First-principles data

Calculations on an O vacancy with added H and F near the interface of amorphous HfO2 on amorphous SiO2 (1.2 Å into the amorphous HfO2 from interface 1) with HSE (remark: one site in one model; a nearby site is lower; a lower state of another sort isn't counted; a lower structure may be missing; not checked against measurements) yield an E$_{bind}$ (free H and F atom reference, >0 = bound), q = +2 in both initial and final states of 7.91 eV, a H + F binding energy vs. free atoms, positive when bound, E$_F$ at the a-HfO$_2$ VBM of 7.91 eV and a binding energy of one H and one F atom with respect to free atoms, positive for bound, Fermi level at the middle of the amorphous HfO$_2$ band gap of 7.91 eV.
With r²SCAN, we obtain for an O vacancy with added H and F near the interface of Si4O5N2 on Si(001) (0.3 Å into the amorphous Si4O5N2 from interface 1) (remark: one site in one model; its depth differs with its charge; not checked against measurements) an E$_{bind}$ (free H and F atom reference, >0 = bound), q = 0 in both initial and final states of 7.97 eV, a binding energy (positive if bound) relative to a free H atom and a free F atom (Fermi level at the VBM of Si) of 7.97 eV, a binding energy (positive if bound) relative to a free H atom and a free F atom (Fermi level at mid-gap of Si) of 7.97 eV and a binding energy (positive if bound) relative to a free H atom and a free F atom (Fermi level at the CBM of Si) of 7.97 eV.
Calculations on an O vacancy with added H and F near the interface of Al2O3 on GaN(0001) (0.8 Å into the amorphous Al2O3 from interface 1, the Ga face, (0001), of GaN against Al2O3) with HSE (remark: one site in one model; not checked against measurements) yield an E$_{bind}$ (free H and F atom reference, >0 = bound), q = +1 in both initial and final states of 7.19 eV, an E$_{bind}$ (free H and F atom reference, >0 = bound), q = 0 in both initial and final states of 7.56 eV and a binding energy (positive if bound) relative to a free H atom and a free F atom (Fermi level at the CBM of GaN) of 7.56 eV.